DFT results

## amorphous Ga-Zn oxide (Ga:Zn = 2:1), O atom (bonded to 3 Ga at 1.80 to 2.07 Å), defect-free, quenched sample 5
r2SCAN results
remark: such values missed their lab check; a learned potential made the glass; the sign means little, as η is near 1
¹⁷O QCC (C_Q): 5.83 MHz
quadrupolar asymmetry parameter η$_{Q}$: 0.91

## amorphous oxide of In and Ga in the atomic ratio 1:2, O atom (bonded to 3 Ga; 3.01 Å from the defect) at an O vacancy holding two H (charge +2; as one H on metal and a hydroxyl; the missing O was bonded to 1 In and 2 Ga; nearest metals Ga at 1.9 Å, In at 2.2 Å, Ga at 2.5 Å, Ga at 2.8 Å and Ga at 3.6 Å)
LAK on r2SCAN geometries results
remark: such values missed their lab check; a learned potential made the glass
¹⁷O QCC (C_Q): 5.56 MHz

## amorphous In-Ga-Zn-O (In:Ga:Zn = 5:1:3), O atom (bonded to 3 In and 1 Zn; 2.84 Å from the defect) at an O vacancy holding one H (charge +1; as H on metal; the missing O was bonded to 1 In, 1 Ga and 1 Zn; nearest metals Ga at 1.7 Å, Zn at 1.8 Å, In at 2.3 Å, Zn at 3.4 Å and In at 3.5 Å)
HSE06 on r2SCAN geometries results
remark: such values missed their lab check; a learned potential made the glass; the sign means little, as η is near 1
¹⁷O QCC (C_Q): -2.34 MHz

## amorphous oxide of In and Ga in the atomic ratio 1:5, O atom (bonded to 3 Ga at 1.84 to 1.98 Å), defect-free, quenched sample 7
r2SCAN results
remark: such values missed their lab check; a learned potential made the glass
¹⁷O QCC (C_Q): 5.00 MHz
quadrupolar asymmetry parameter η$_{Q}$: 0.20